DFT results

Calculations on Rb3InSi5O12(OH)2 [Cc, #9] with r2SCAN yield an elastic constant (C44) of 23.0 GPa, an elastic constant (C55) of 19.2 GPa, an elastic constant (C66) of 45.8 GPa, an elastic constant (C15) of -1.1 GPa, an elastic constant (C25) of -7.0 GPa and an elastic constant (C35) of -16.2 GPa.
Calculations on CsScS2 [R-3m] with r2SCAN+rVV10 yield an elastic constant (C11) of 96.9 GPa, an elastic constant (C12) of 27.9 GPa, an elastic constant (C13) of 28.4 GPa, an elastic constant (C33) of 116 GPa, an elastic constant (C44) of 32.0 GPa and an elastic constant (C14) of 11.0 GPa.
Calculations on Y2Al2Ge3 [C2/m, #12] with r2SCAN yield an elastic constant (C11) of 146 GPa, an elastic constant (C12) of 39.6 GPa, an elastic constant (C13) of 49.2 GPa, an elastic constant (C22) of 140 GPa, an elastic constant (C23) of 67.8 GPa and an elastic constant (C33) of 93.4 GPa.
Calculations on Au4GaGe [P2/m] with r2SCAN yield an elastic constant (C46) of -6.6 GPa.
With r2SCAN, we obtain for FeCo8 [I4/mmm, #139] an elastic constant (C11) of 352 GPa, an elastic constant (C12) of 86.1 GPa, an elastic constant (C13) of 179 GPa, an elastic constant (C33) of 256 GPa, an elastic constant (C44) of 140 GPa and an elastic constant (C66) of 34.1 GPa.
Calculations on BiTaO4 [Pnna, #52] with r2SCAN yield an elastic constant (C44) of 43.2 GPa, an elastic constant (C55) of 51.6 GPa and an elastic constant (C66) of 33.5 GPa.
Calculations on Er6Ni2Ga [Immm] with r2SCAN yield an elastic constant (C11) of 97.1 GPa, an elastic constant (C12) of 43.4 GPa, an elastic constant (C13) of 58.0 GPa, an elastic constant (C22) of 109 GPa, an elastic constant (C23) of 38.1 GPa and an elastic constant (C33) of 106 GPa.
Calculations on PdZn2Al6 [Immm, #71] with r2SCAN yield an elastic constant (C44) of 68.3 GPa, an elastic constant (C55) of 34.7 GPa and an elastic constant (C66) of 66.8 GPa.
With r2SCAN, we obtain for Fe3Ni3Pt2 [Pmmm, #47] an elastic constant (C44) of 123 GPa, an elastic constant (C55) of 125 GPa and an elastic constant (C66) of 144 GPa.
With r2SCAN, we obtain for SrPd2Si2 [I4/mmm, #139] an elastic constant (C11) of 166 GPa, an elastic constant (C12) of 59.5 GPa, an elastic constant (C13) of 77.3 GPa, an elastic constant (C33) of 144 GPa, an elastic constant (C44) of 58.6 GPa and an elastic constant (C66) of 37.5 GPa.
Calculations on C10H8Cl2Fe [C2/c, #15] with r2SCAN+rVV10 yield an elastic constant (C46) of 0.5 GPa.
Calculations on C12H14CuN4O4 [P2_1, #4] with r2SCAN+rVV10 yield an elastic constant (C44) of 11.1 GPa, an elastic constant (C55) of 8.4 GPa, an elastic constant (C66) of 4.0 GPa, an elastic constant (C15) of 8.7 GPa, an elastic constant (C25) of 2.7 GPa and an elastic constant (C35) of 2.6 GPa.
With r2SCAN, we obtain for NbCu3 [Pmmn] an elastic constant (C11) of 311 GPa, an elastic constant (C12) of 135 GPa, an elastic constant (C13) of 91.1 GPa, an elastic constant (C22) of 222 GPa, an elastic constant (C23) of 177 GPa and an elastic constant (C33) of 281 GPa.
Calculations on Nb3W4Mo [P4/mmm, #123] with r2SCAN yield an elastic constant (C11) of 433 GPa, an elastic constant (C12) of 173 GPa, an elastic constant (C13) of 168 GPa, an elastic constant (C33) of 432 GPa, an elastic constant (C44) of 83.0 GPa and an elastic constant (C66) of 81.4 GPa.
Calculations on Zr5Ga2Sb2 [Cmce, #64] with r2SCAN yield an elastic constant (C44) of 52.4 GPa, an elastic constant (C55) of 63.1 GPa and an elastic constant (C66) of 8.1 GPa.
Calculations on SrNiIrP2 [I-4m2] with r2SCAN (remark: elastically unstable) yield an elastic constant (C11) of 176 GPa, an elastic constant (C12) of 49.1 GPa, an elastic constant (C13) of 65.5 GPa, an elastic constant (C33) of 106 GPa, an elastic constant (C44) of 24.0 GPa and an elastic constant (C66) of -3.2 GPa.
Calculations on V6WSi [Pm-3] with r2SCAN yield an elastic constant (C11) of 317 GPa, an elastic constant (C12) of 156 GPa and an elastic constant (C44) of 86.1 GPa.
With r2SCAN, we obtain for Ga5O7(OH) [P6_3mc, #186] an elastic constant (C11) of 362 GPa, an elastic constant (C12) of 158 GPa, an elastic constant (C13) of 107 GPa, an elastic constant (C33) of 300 GPa and an elastic constant (C44) of 55.4 GPa.
Calculations on Ca5Pd4Ag [P4/mmm, #123] with r2SCAN yield an elastic constant (C11) of 90.7 GPa, an elastic constant (C12) of 40.9 GPa, an elastic constant (C13) of 38.3 GPa, an elastic constant (C33) of 87.0 GPa, an elastic constant (C44) of 26.0 GPa and an elastic constant (C66) of 25.5 GPa.
With r2SCAN, we obtain for TaMoPt6 [Pmm2] an elastic constant (C11) of 461 GPa, an elastic constant (C12) of 179 GPa, an elastic constant (C13) of 210 GPa, an elastic constant (C22) of 493 GPa, an elastic constant (C23) of 198 GPa and an elastic constant (C33) of 452 GPa.
With r2SCAN, we obtain for YRhP [P213] an elastic constant (C11) of 172 GPa, an elastic constant (C12) of 114 GPa and an elastic constant (C44) of 54.4 GPa.
With r2SCAN, we obtain for Na3LiWO5 [P-1] an elastic constant (C11) of 167 GPa, an elastic constant (C12) of 43.3 GPa, an elastic constant (C13) of 37.2 GPa, an elastic constant (C22) of 164 GPa, an elastic constant (C23) of 39.8 GPa and an elastic constant (C33) of 110 GPa.
Calculations on Pd3Se4 [Fd-3m, #227] with r2SCAN yield an elastic constant (C11) of 114 GPa, an elastic constant (C12) of 87.3 GPa and an elastic constant (C44) of 18.5 GPa.
Calculations on PtGe3P2 [P1] with r2SCAN yield an elastic constant (C24) of -28.7 GPa, an elastic constant (C25) of -21.5 GPa, an elastic constant (C26) of 10.3 GPa, an elastic constant (C34) of 12.5 GPa, an elastic constant (C35) of 13.3 GPa and an elastic constant (C36) of -6.5 GPa.
With r2SCAN+U, we obtain for MoF3 [Pm-3m, #221] an elastic constant (C11) of 276 GPa, an elastic constant (C12) of 15.0 GPa and an elastic constant (C44) of 10.2 GPa.
With r2SCAN, we obtain for NiGeP3 [Cc] an elastic constant (C44) of 57.8 GPa, an elastic constant (C55) of 69.4 GPa, an elastic constant (C66) of 65.5 GPa, an elastic constant (C15) of 17.3 GPa, an elastic constant (C25) of -2.2 GPa and an elastic constant (C35) of 6.9 GPa.
With r2SCAN, we obtain for Li2BeSiO4 [Pc] an elastic constant (C46) of -1.6 GPa.
With r2SCAN, we obtain for Ca3Ag2Sn4 [C2/m, #12] an elastic constant (C46) of -0.8 GPa.
Calculations on Sc2GaB2 [Cmmm, #65] with r2SCAN yield an elastic constant (C11) of 336 GPa, an elastic constant (C12) of 58.1 GPa, an elastic constant (C13) of 63.4 GPa, an elastic constant (C22) of 176 GPa, an elastic constant (C23) of 94.1 GPa and an elastic constant (C33) of 232 GPa.
With r2SCAN, we obtain for Pd8Zn2Se [P4/mmm] an elastic constant (C11) of 194 GPa, an elastic constant (C12) of 138 GPa, an elastic constant (C13) of 143 GPa, an elastic constant (C33) of 182 GPa, an elastic constant (C44) of 61.7 GPa and an elastic constant (C66) of 71.0 GPa.
With r2SCAN+rVV10, we obtain for TcH3C2O2Cl2 [P-1, #2] an elastic constant (C45) of 0.7 GPa, an elastic constant (C46) of 2.5 GPa and an elastic constant (C56) of -1.5 GPa.
Calculations on SrZrN2 [R-3m] with r2SCAN yield an elastic constant (C11) of 326 GPa, an elastic constant (C12) of 84.9 GPa, an elastic constant (C13) of 72.3 GPa, an elastic constant (C33) of 350 GPa, an elastic constant (C44) of 105 GPa and an elastic constant (C14) of 9.6 GPa.